Calculations on AuBe12 (space group I4/mmm) with GGA-PBE yield a spin polarization of the current (negative for minority spin) of 0.0 %.
With r2SCAN meta-GGA, we obtain for OsIrP (space group F-43m) a solar absorptance αs (flat surface) of 25 %, a plasmonic FOM (−Re ε/Im ε) at 450 nm of 0.00, a spectral reflectance at 450 nm of 35 % and a polarization-dependent reflectance difference (450 nm) of 0 points.